Computed values

formula; space group; case; method; remark; workfunction [eV]
(110) Sc4ZrRu5 surface; P4/mmm; t_film = 6.8 Å; HISS; -; 4.3
(001) CoNi surface; Pnma; t_film = 9.9 Å; DFT-HSE06; doubtful; 4.3
(0001) Cu2HfP2 surface; P-3m1; t_film = 12.1 Å; DFT-HSE06; -; 4.3
V5Mo; C2/m; (010) surface, 8.5 Å film; DFT-HSE06; -; 4.9
(010) TiRu6Si5 surface; Cmmm; t_film = 18.7 Å; r²SCAN+SOC; -; 4.9
(100) LaIrGe2Si surface; I4mm; t_film = 6.6 Å; vdW-DF2; -; 3.9
Ru2CoCuAl4; -; slab model of the (110) surface, approximately 8 Å thick, with Ni on the outermost Al sites; DFT-HSE06; doubtful; 4.4
NaCdAs; F-43m; (110) surface, 18.4 Å film; DFT (LDA); -; 3.8